Calculated properties

Calculations on an ordered monolayer of the phosphonic acid C11H25O4P (R-PO(OH)2 → RPO3H* + ½ H2, R = 11-hydroxyundecyl) on bare Ir(111) (3.93 molecules per nm², 1 per cell) with rev-vdW-DF2 (remark: not checked against measurements) yield a work function of the surface without the monolayer of 5.78 eV.